Computed values

Task: estimate the PBE0@PBE result for ordered In₁.₅Ga₀.₅O₃ (R3, #146) ((0001) in-plane biaxial strain of +2%).
Answer: calculated E_gap 3.06 eV